First-principles data

L12 Mn$_3$Ge, -1% biaxial strain in the (001) plane by mBEEF → mean atomic volume 12.2 Å³ per atom
intermetallic RhNiAg$_4$ (Pmmm) by HSE06 (remark: doubtful) → mean atomic volume 16.2 Å³ per atom
ZnLiFrTeSe (C222$_1$) by r2SCAN → mean atomic volume 29.8 Å³ per atom
Ni2Co3Pd (P-6m2), -0.5% biaxial strain in the (11-20) plane by r2SCAN+rVV10 → mean atomic volume 11.3 Å³ per atom
Ca$_2$OS (R$\bar{3}$m) by PBEsol → mean atomic volume 17.7 Å³ per atom
strontium lanthanum indium nitride SrLa$_2$InN (P4/mmm) by HISS → mean atomic volume 27.6 Å³ per atom
ZnPdLuYO$_6$ (R3) by HSE06 → mean atomic volume 11.7 Å³ per atom
TiNb3CN3 (Pm-3m) by LAK (remark: doubtful: the pseudopotential, basis or grid may have caused an error) → mean atomic volume 11.1 Å³ per atom
Mg4RhPd2Au (R-3m), +1% uniaxial strain along [0001] by r2SCAN+SOC → mean atomic volume 15.8 Å³ per atom
rubidium silver thorium sulfide Rb$_2$Ag$_2$ThS$_4$ (C2/m) by PET-OMat-S (machine-learned potential) → mean atomic volume 27.0 Å³ per atom
BiSbSe2Te (P21/m), at 1 GPa by PBEsol+D3(BJ) → mean atomic volume 27.2 Å³ per atom
Na$_2$HPS$_4$ (Cm) by r2SCAN → mean atomic volume 22.8 Å³ per atom